First-principles data

According to ωB97M-V/SMD//B3LYP-D4, the fifth transition state in the aqueous cleavage of the Ge-N bond of GeF3-NHGe(OH)3 (a cluster model of the oxidised surface of a nitride of Ge) by water (3 further explicit waters, in pure water, associative path; at this point: Ge-N breaks) has a Ge-N Wiberg bond order (bond to the leaving group) of 0.03, an intrinsic atomic orbital charge on the central Ge of 1.89 e and an intrinsic atomic orbital charge on the leaving N of -0.97 e.
According to ωB97M-V/SMD//B3LYP-D4, the second intermediate in the aqueous cleavage of the Ge-N bond of GeF3-NHGe(OH)3 (a cluster model of the oxidised surface of a nitride of Ge) by H3PO4 (3 further explicit waters, etchant at 1 mol/L, associative path; at this point: adduct) has a Ge-N Wiberg bond order (bond to the leaving group) of 0.59, an intrinsic atomic orbital charge on the central Ge of 1.87 e, an intrinsic atomic orbital charge on the leaving N of -0.89 e and a Ge-O Wiberg bond order (new bond) of 0.70.
At the ωB97M-V/SMD//B3LYP-D4 level, the third transition state in the aqueous cleavage of the Ge-N bond of GeF3-NHGe(OH)3 (a cluster model of the oxidised surface of a nitride of Ge) by HCl (3 further explicit waters, etchant at 1 mol/L, its parts already together, associative path; at this point: Ge-O forms) shows a Ge-N Wiberg bond order (bond to the leaving group) of 0.52, an intrinsic atomic orbital charge on the central Ge of 1.69 e, an intrinsic atomic orbital charge on the leaving N of -0.88 e and a Ge-O Wiberg bond order (forming bond) of 0.04.
At the ωB97M-V/SMD//B3LYP-D4 level, the second intermediate in the aqueous cleavage of the Ge-N bond of GeF3-NHGe(OH)3 (a cluster model of the oxidised surface of a nitride of Ge) by F⁻ (3 further explicit waters, etchant at 1 mol/L, associative path; at this point: adduct) shows a Ge-N Wiberg bond order (bond to the leaving group) of 0.65, an intrinsic atomic orbital charge on the central Ge of 1.80 e, an intrinsic atomic orbital charge on the leaving N of -1.07 e and a Ge-O Wiberg bond order (new bond) of 0.39.